According to AM05, Ba4MgCdBi4 (Cm) (remark: doubtful: it includes the strain energy of another functional's geometry) has an E_mix (ref. Ba₂MgBi₂ and Ba₂CdBi₂, both Cmc21) of 0.197 meV atom⁻¹.